Calculated properties

bare Ru(0001) surface, reaction Hf(NEtMe)4 → C12H31HfN4* + H* (by C-H scission; Hf(NEtMe)4 = tetrakis(ethylmethylamido)hafnium) at a full inhibitor layer of 3-hexyne (bound by hexyne → C6H9* + ½ H2; 3.2 per nm²), less one molecule per cell,, 1.57 nm² cell / r2SCAN+rVV10 (remark: an unconfirmed saddle) / r‡(C–H) for the reacting atoms: 1.91 Å / r‡(H–Ru) for the reacting atoms: 1.70 Å / r‡(C–Ru) for the reacting atoms: 3.35 Å